At the HSE level, the complex formed by interstitial nitrogen and interstitial carbon (Nᵢ–Cᵢ) in 4H-SiC in P6₃mc (4H polytype, charge 0, spin 1/2, about C1 symmetry, nucleus: C with 1 C at 1.43 Å and 3 Si at 1.85 to 1.90 Å, 1.43 Å from the atom with the most spin) (remark: this charge is never the stable one) shows an isotropic ¹³C hyperfine coupling a of -11.4 MHz, an axial ¹³C hyperfine coupling b (A∥ = a + 2b) of 6.63 MHz, a net spin on the atom (in its Voronoi cell) of 0.064 electrons, a net s spin on the atom (in its PAW sphere) of -0.001 electrons and a net p spin on the atom (in its PAW sphere) of 0.020 electrons.

At the DD-PBE0 on HSE06 geometries level, a substitutional chlorine dopant (Cl(C)) in diamond (C) (charge +1, spin 1, about C2v symmetry, nucleus: C with 4 C at 1.52 to 1.55 Å, 2.25 Å from the atom with the most spin, mean of 4 alike) shows an isotropic ¹³C hyperfine coupling a of 17.3 MHz, an axial ¹³C hyperfine coupling b (A∥ = a + 2b) of 1.56 MHz and a net spin on the atom (in its Voronoi cell) of 0.029 electrons.